DFT results

PBEsol run on H_1 on Pd(100) finished: distance to the nearest Pd atom (at its lowest site) = 1.96 Å, height above the clean surface's outermost atom (at its lowest site) = 0.40 Å, Bader charge (at its lowest site) = -0.05 e, magnitude of its Hirshfeld spin moment (at its lowest site) = 0.00 μB